Computed values

Within DFT (r2SCAN), FeCo3Pt4 (space group Pmma) is found to have a field gradient Vzz (Fe) of -0.90 ×10²¹ V/m² and a field gradient's asymmetry (Fe) of 0.52.
Within DFT (r2SCAN), tetragonal Au1 Gd1 Pd1 Si2 (space group I-4m2) is found to have a field gradient Vzz (Au) of -4.02 ×10²¹ V/m², a field gradient's asymmetry (Au) of 0.02, a quadrupole coupling size (Au) of 53.1 MHz and a highest NQR line (Au) of 26.6 MHz.
Within DFT (r2SCAN), monoclinic Ir1 Nb6 Ru5 (space group Cm) is found to have a field gradient Vzz (Ir) of -8.43 ×10²¹ V/m², a field gradient's asymmetry (Ir) of 0.40, a quadrupole coupling size (Ir) of 166 MHz and a highest NQR line (Ir) of 85.3 MHz.
Within DFT (r2SCAN), tetragonal Ag3 Au1 La4 (space group P4/mmm) is found to have a field gradient Vzz (Au) of -3.02 ×10²¹ V/m², a field gradient's asymmetry (Au) of 0.00, a quadrupole coupling size (Au) of 40.0 MHz and a highest NQR line (Au) of 20.0 MHz.
Within DFT (r2SCAN), rhombohedral Al4 Pd3 Pt1 (space group R3) is found to have a field gradient Vzz (Pt) of -0.67 ×10²¹ V/m² and a field gradient's asymmetry (Pt) of 0.00.
triclinic ordered K0.5Li0.5HgF4 (space group P-1) was studied in DFT (r2SCAN), where its field gradient Vzz (Hg) equals 23.7 ×10²¹ V/m², its field gradient's asymmetry (Hg) equals 0.32, its quadrupole coupling size (Hg) equals 222 MHz and its highest NQR line (Hg) equals 113 MHz.
Within r2SCAN+rVV10, rhombohedral Au1 Cl1 Cs1 Rb1 (space group R3m) is found to have a field gradient Vzz (Au) of 1.85 ×10²¹ V/m², a field gradient's asymmetry (Au) of 0.00, a quadrupole coupling size (Au) of 24.5 MHz and a highest NQR line (Au) of 12.2 MHz.
Within DFT (r2SCAN), rhombohedral Ag2 Ba1 Pt1 (space group R3m) is found to have a field gradient Vzz (Pt) of 24.9 ×10²¹ V/m² and a field gradient's asymmetry (Pt) of 0.00.
Within DFT (r2SCAN), hexagonal Ir1 Mg3 Y3 Zn2 (space group P-62m) is found to have a field gradient Vzz (Ir) of 1.61 ×10²¹ V/m², a field gradient's asymmetry (Ir) of 0.00, a quadrupole coupling size (Ir) of 31.7 MHz and a highest NQR line (Ir) of 15.8 MHz.
Within DFT (r2SCAN), SrAu4In6 (space group I-42m) is found to have a field gradient Vzz (Au) of 10.6 ×10²¹ V/m² and a field gradient's asymmetry (Au) of 0.75.
Within DFT (r2SCAN), tetragonal In1 Ir2 Nb2 Sb1 (space group I-42d) is found to have a field gradient Vzz (Ir) of 6.49 ×10²¹ V/m² and a field gradient's asymmetry (Ir) of 0.84.
hexagonal Au2 Mg3 Y3 Zn1 (space group P-62m) was studied in DFT (r2SCAN), where its field gradient Vzz (Au) equals 18.4 ×10²¹ V/m², its field gradient's asymmetry (Au) equals 0.00, its quadrupole coupling size (Au) equals 244 MHz and its highest NQR line (Au) equals 122 MHz.